Calculated properties

Compound & Symmetry & Theory & V/N [Å³ per atom] \\
\hline
tetragonal MoFe2InN & P4/mmm & SevenNet-l3i5 (machine-learned potential) & 12.4 \\
orthorhombic Cs4Au3Ag & Pmm2 & AM05 & 39.3 \\